First-principles data

Compound  Space group  Method  Volume of the MLFF-optimized structure without DFT optimization [Å³ per atom]  ΔE_f with both energy and relaxation from an ML potential instead of DFT [eV/atom]  MLIP energy above competing phases (MLIP-relaxed structure, no DFT relaxation) [meV/atom]
Cu17S8  P1  a learned potential, on a structure that the potential relaxed and DFT didn't  14.80  -0.168  64
Ti2WO  P6_3/mmc, no. 194  a learned potential, on a structure that the potential relaxed and DFT didn't  13.01  -1.292  178
Sc3Ni  Cmcm, no. 63  a learned potential, on a structure that the potential relaxed and DFT didn't  20.49  -0.255  16
NiAu3  Pm-3m, no. 221  a learned potential, on a structure that the potential relaxed and DFT didn't  15.33  0.053  53
Sr7Cu24PdO32  Pmm2, no. 25  a learned potential, on a structure that the potential relaxed and DFT didn't  13.14  -1.218  74
GdBi11TiS5O30  P1  a learned potential, on a structure that the potential relaxed and DFT didn't  14.10  -1.548  86
SrBiO2  P2_1/m, no. 11  a learned potential, on a structure that the potential relaxed and DFT didn't  20.71  -2.040  74
TiClF3  I41/a  a learned potential, on a structure that the potential relaxed and DFT didn't  20.51  -3.001  33
Y2Zr7P10  C2/m, no. 12  a learned potential, on a structure that the potential relaxed and DFT didn't  19.75  -1.436  91
CuTaO3  Pnma, no. 62  a learned potential, on a structure that the potential relaxed and DFT didn't  11.11  -2.265  62
Ca2Zr5O12  P-1  a learned potential, on a structure that the potential relaxed and DFT didn't  12.49  -3.707  32
BSI  Pca2_1, no. 29  a learned potential, on a structure that the potential relaxed and DFT didn't  21.71  -0.318  50
Sc2Co2I  P6_3/mmc, no. 194  a learned potential, on a structure that the potential relaxed and DFT didn't  20.03  -0.498  158
Ti2Mo2Pd6N3  R-3m  a learned potential, on a structure that the potential relaxed and DFT didn't  12.49  -0.600  89
CaLaNi2Ge2  Pmma  a learned potential, on a structure that the potential relaxed and DFT didn't  19.78  -0.625  53
Sc3RuBr4  I4/m, no. 87  a learned potential, on a structure that the potential relaxed and DFT didn't  28.15  -1.427  59
Ni4Zn3Ge  Im-3m, no. 229  a learned potential, on a structure that the potential relaxed and DFT didn't  11.80  -0.300  10
NaZr3B5  P-3m1  a learned potential, on a structure that the potential relaxed and DFT didn't  12.98  -0.825  74
LuZrAl  I4/mmm, no. 139  a learned potential, on a structure that the potential relaxed and DFT didn't  23.48  -0.268  92
Pt6Zn2InSi8  R3m, no. 160  a learned potential, on a structure that the potential relaxed and DFT didn't  16.60  -0.429  67
Zr6ON2  P-31m  a learned potential, on a structure that the potential relaxed and DFT didn't  15.95  -1.522  43
PdAu3S4  Cmmm, no. 65  a learned potential, on a structure that the potential relaxed and DFT didn't  20.48  0.018  142
TlCa2N2  I4/mmm, no. 139  a learned potential, on a structure that the potential relaxed and DFT didn't  16.98  -0.454  143
Y3AuO6  C2/m  a learned potential, on a structure that the potential relaxed and DFT didn't  14.13  -3.068  17